Calculated properties

Compound; Theory; Result
+0.5% strained surface of HO–Si–S–Si(O)(O)–SH dimers; PBE; "E_strain + E_steric 0.86 eV per dimer; ionization potential 4.75 eV"
surface with HO–Si(O)(O)–O–Si–Cl dimers at a strain of +1%; PBE; "E_strain + E_steric 0.18 eV per dimer; ionization potential 5.12 eV"
F-Si-NH-Si-Br dimer structure; PBE; "E_strain + E_steric 0.28 eV per dimer; ionization potential 5.24 eV"
HO–Si(O)–O–Si–NH₂ dimer configuration under an applied strain of −1%; PBE; "E_strain + E_steric 0.40 eV per dimer; ionization potential 3.86 eV"
H₃C-Si(NH)-Si-OCH₃ dimer structure at ε = +1.5%; PBE; "E_strain + E_steric 1.27 eV per dimer; ionization potential 3.66 eV"
H2N–Si–O–Si(O)(O)–Br dimers at +1% strain; PBE; "E_strain + E_steric 0.56 eV per dimer; ionization potential 4.70 eV"
Cl–Si(O)–CH2–Si–F dimers; PBE; "E_strain + E_steric 1.17 eV per dimer; ionization potential 5.24 eV"
H₃CO-Si-Si(NH)-H dimer structure; PBE; E_strain + E_steric 1.29 eV per dimer
H3CO–Si–NH–Si–OCH3 dimers at +1.5% strain; PBE; "E_strain + E_steric 0.24 eV per dimer; ionization potential 3.46 eV"
H–Si–O–Si(O)(O)–OH dimers; PBE; "E_strain + E_steric 0.13 eV per dimer; ionization potential 4.81 eV"
H–Si(NH)–O–Si(O)–OCH3 dimers at −1% strain; PBE; "E_strain + E_steric 1.65 eV per dimer; ionization potential 3.91 eV"
+1.5%-strained surface of H₂N–Si–Si–H dimers; PBE; E_strain + E_steric 0.07 eV per dimer
H₂N-Si-CH₂-Si(CH₂)-OH dimer structure at ε = +0.5%; PBE; "E_strain + E_steric 1.68 eV per dimer; ionization potential 3.29 eV"
H₃C–Si–CH₂–Si–H dimer under +2% strain; PBE; "E_strain + E_steric 0.39 eV per dimer; ionization potential 3.76 eV"
H–Si–O–Si–H surface dimer under +1.5% strain; PBE; "E_strain + E_steric 0.14 eV per dimer; ionization potential 4.87 eV"
Cl–Si(O)–Si–Br dimer configuration at strain ε = +0.72%; PBE; "E_strain + E_steric 0.98 eV per dimer; ionization potential 5.57 eV"